Computed values

[transition-state theory on r²SCAN+rVV10] amorphous Si3N4 with 4.3 NH2 and 4.3 NH per nm², reaction [C2F3O2]* + MoCl5 → Cl* + [C2F3O2]MoCl4 at a full inhibitor layer of CF3COOH (bound by CF3COOH + NH2* → C2O2F3* + NH3; 3.4 per nm²), 1.16 nm² cell, gas at 10 Pa (remark: not checked against measurements; its edge-sharing tetrahedra may be unusually reactive; one patch of a glass that a learned potential made; the slab has a lower form; with estimated vibrations): log10 of the site-normalized net reaction rate in s⁻¹ at 250 °C, with competing channels neglected = -15.9, log10 of the site-normalized net reaction rate in s⁻¹ at 400 °C, with competing channels neglected = -12.8, log10 of the site-normalized net reaction rate in s⁻¹ at 550 °C, with competing channels neglected = -10.8
[transition-state theory on HSE06-D3(BJ)//r²SCAN+rVV10] amorphous SiO2 with 4.1 OH per nm², reaction [C2H3O2]* + Ru(acac)3 → acac* + [C2H3O2]Ru(acac)2 (Ru(acac)3 = tris(acetylacetonato)ruthenium) at a full inhibitor layer of acetic acid (bound by AcOH + OH* → C2H3O2* + H2O; 3.4 per nm²), less one molecule per cell,, 1.45 nm² cell, gas at 10 Pa (remark: not checked against measurements; crowded by its periodic images; one patch of a glass that a learned potential made; the slab has a lower form; with estimated vibrations): log10 of the site-normalized net reaction rate in s⁻¹ at 150 °C, with competing channels neglected = -20.6, log10 of the site-normalized net reaction rate in s⁻¹ at 250 °C, with competing channels neglected = -17.7, log10 of the site-normalized net reaction rate in s⁻¹ at 350 °C, with competing channels neglected = -15.6
[transition-state theory on rev-vdW-DF2//r²SCAN+rVV10] bare Cu(111), reaction Hf(NMe2)4 → Hf(NMe2)3* + NMe2* (Hf(NMe2)4 = tetrakis(dimethylamido)hafnium) at a full inhibitor layer of iodoethane (bound by EtI → C2H5* + I*; 2.7 per nm²), less one molecule per cell,, 1.48 nm² cell, gas at 10 Pa (remark: not checked against measurements; the inhibitors move aside, over an unknown barrier; the product can fall back, so it assumes a further step that takes 1 s; with estimated vibrations): log10 of the site-normalized net reaction rate in s⁻¹ at 150 °C, with competing channels neglected = -24.1, log10 of the site-normalized net reaction rate in s⁻¹ at 250 °C, with competing channels neglected = -23.1, log10 of the site-normalized net reaction rate in s⁻¹ at 350 °C, with competing channels neglected = -22.3
[transition-state theory on r²SCAN+rVV10] hydroxylated m-ZrO2(-111) surface (4.5 bridging OH/nm²), reaction MoCl5 → MoCl4* + Cl* at a full inhibitor layer of bis(dimethylamino)dimethylsilane (bound by SiMe2(NMe2)2 + H* → SiC4H12N* + C2H7N; 2.3 per nm²), less one molecule per cell,, 10 Pa gas pressure, 1.33 nm² cell (remark: not checked against measurements; from a constrained structure, not a true saddle; in the adsorbed product the ligand only bridges to the surface; other bonds change too; the product can fall back, so it assumes a further step that takes 1 s; with estimated vibrations): log10 of the site-normalized net reaction rate in s⁻¹ at 250 °C, with competing channels neglected = -1.6, log10 of the site-normalized net reaction rate in s⁻¹ at 400 °C, with competing channels neglected = -1.2, log10 of the site-normalized net reaction rate in s⁻¹ at 550 °C, with competing channels neglected = -1.0
[transition-state theory on rev-vdW-DF2//r²SCAN+rVV10] amorphous HfO2 with 6.7 OH/nm², reaction O-H* + Hf(NO3)4 → O-Hf(NO3)3* + HNO3, 10 Pa gas pressure, 1.19 nm² cell (remark: this method missed its lab check on sticking probabilities; a lower, reacted state exists; one patch of a glass that a learned potential made): log10 of the site-normalized net reaction rate in s⁻¹ at 150 °C, with competing channels neglected = 2.1, log10 of the site-normalized net reaction rate in s⁻¹ at 250 °C, with competing channels neglected = 3.8, log10 of the site-normalized net reaction rate in s⁻¹ at 350 °C, with competing channels neglected = 3.9, log10 of the site-normalized net reaction rate in s⁻¹ at 450 °C, with competing channels neglected = 3.4
[transition-state theory on rev-vdW-DF2//r²SCAN+rVV10] Mo (110), bare, reaction iPrOH → C3H7O* + H* (by C-H scission; iPrOH = isopropanol), 10 Pa gas pressure, 1.12 nm² cell (remark: this method missed its lab check on sticking probabilities; assumes that the H is carried off; with estimated vibrations): log10 of the site-normalized net reaction rate in s⁻¹ at 150 °C, with competing channels neglected = 4.5, log10 of the site-normalized net reaction rate in s⁻¹ at 250 °C, with competing channels neglected = 4.2, log10 of the site-normalized net reaction rate in s⁻¹ at 350 °C, with competing channels neglected = 3.8, log10 of the site-normalized net reaction rate in s⁻¹ at 450 °C, with competing channels neglected = 3.4
[transition-state theory on ωB97M-V//r²SCAN+rVV10] amorphous Al2O3 with 7.2 OH/nm², reaction O-H* + MoO2Cl2 → O-MoO2Cl* + HCl at a full inhibitor layer of acetic acid (bound by AcOH + OH* → C2H3O2* + H2O; 5.4 per nm²), less one molecule per cell,, 10 Pa gas pressure, 1.11 nm² cell (remark: not checked against measurements; one patch of a glass that a learned potential made; the reference layer relaxed to a lower form; the slab has a lower form; with estimated vibrations): log10 of the site-normalized net reaction rate in s⁻¹ at 250 °C, with competing channels neglected = -3.4, log10 of the site-normalized net reaction rate in s⁻¹ at 400 °C, with competing channels neglected = -2.8, log10 of the site-normalized net reaction rate in s⁻¹ at 550 °C, with competing channels neglected = -2.4
[transition-state theory on r²SCAN+rVV10] bare TiN(100) surface, reaction HfCl4 → HfCl3* + Cl* at a full inhibitor layer of ethanol (bound by EtOH → C2H5O* + ½ H2; 6.7 per nm²), 10 Pa gas pressure, 1.78 nm² cell (remark: not checked against measurements; from a constrained structure, not a true saddle; the top may be a constrained point on the way into the layer; with estimated vibrations): log10 of the site-normalized net reaction rate in s⁻¹ at 150 °C, with competing channels neglected = -8.0, log10 of the site-normalized net reaction rate in s⁻¹ at 250 °C, with competing channels neglected = -6.5, log10 of the site-normalized net reaction rate in s⁻¹ at 350 °C, with competing channels neglected = -5.6
[transition-state theory on r²SCAN+rVV10] W (110), bare, reaction MoOCl4 → MoOCl3* + Cl* at a full inhibitor layer of butanal (bound by butanal → C4H7O* + ½ H2; 4.0 per nm²), 10 Pa gas pressure, 1.48 nm² cell (remark: not checked against measurements; a product has no bond to the surface, and might desorb; from a constrained structure, not a true saddle; the adsorbed precursor is ionized, so this holds only at about one per cell; the inhibitors move aside, over an unknown barrier; the product can fall back, so it assumes a further step that takes 1 s; the top may be a constrained point on the way into the layer; with estimated vibrations): log10 of the site-normalized net reaction rate in s⁻¹ at 250 °C, with competing channels neglected = 2.9, log10 of the site-normalized net reaction rate in s⁻¹ at 400 °C, with competing channels neglected = -0.8, log10 of the site-normalized net reaction rate in s⁻¹ at 550 °C, with competing channels neglected = -3.2
[transition-state theory on optB88-vdW//r²SCAN+rVV10] Ru (0001), bare, reaction Hf(NEtMe)4 → Hf(NEtMe)3* + NEtMe* (Hf(NEtMe)4 = tetrakis(ethylmethylamido)hafnium) at a full inhibitor layer of 3-hexyne (bound by hexyne → C6H9* + ½ H2; 3.2 per nm²), less one molecule per cell,, 10 Pa gas pressure, 1.57 nm² cell (remark: not checked against measurements; a structure isn't fully relaxed; from a constrained structure, not a true saddle; the final products' energy is unknown; with estimated vibrations): log10 of the site-normalized net reaction rate in s⁻¹ at 150 °C, with competing channels neglected = -25.7, log10 of the site-normalized net reaction rate in s⁻¹ at 250 °C, with competing channels neglected = -22.1, log10 of the site-normalized net reaction rate in s⁻¹ at 350 °C, with competing channels neglected = -19.6
[transition-state theory on optB88-vdW//r²SCAN+rVV10] amorphous WO3 with 4.1 OH per nm² (a model of tungsten's native oxide), reaction O-H* + Ru(tmm)(CO)3 → O-Ru(CO)3(tmm·H)* (Ru(tmm)(CO)3 = tricarbonyl(trimethylenemethane)ruthenium) at a full inhibitor layer of (dimethylamino)trimethylsilane (bound by SiMe3(NMe2) + H* → SiC3H9* + C2H7N; 2.7 per nm²), 1.46 nm² cell, gas at 10 Pa (remark: not checked against measurements; a higher saddle may lie on the way; one patch of a glass that a learned potential made; the product can fall back, so it assumes a further step that takes 1 s; with estimated vibrations): log10 of the site-normalized net reaction rate in s⁻¹ at 150 °C, with competing channels neglected = -40.5, log10 of the site-normalized net reaction rate in s⁻¹ at 250 °C, with competing channels neglected = -35.4, log10 of the site-normalized net reaction rate in s⁻¹ at 350 °C, with competing channels neglected = -32.0
[transition-state theory on optB88-vdW//r²SCAN+rVV10] amorphous Ta2O5 with 4.7 OH/nm², reaction Ru(PhEt)(Et-chd) → Ru(PhEt)* + Et-chd (Ru(PhEt)(Et-chd) = (1-ethyl-1,4-cyclohexadiene)(ethylbenzene)ruthenium), 10 Pa gas pressure, 1.27 nm² cell (remark: r2SCAN+rVV10 missed its lab check on sticking probabilities; a lower path may exist; a structure isn't fully relaxed; one patch of a glass that a learned potential made; the saddle may be that of another motion; the slab has a lower form; with estimated vibrations): log10 of the site-normalized net reaction rate in s⁻¹ at 150 °C, with competing channels neglected = -19.7, log10 of the site-normalized net reaction rate in s⁻¹ at 250 °C, with competing channels neglected = -13.9, log10 of the site-normalized net reaction rate in s⁻¹ at 350 °C, with competing channels neglected = -11.7, log10 of the site-normalized net reaction rate in s⁻¹ at 450 °C, with competing channels neglected = -10.5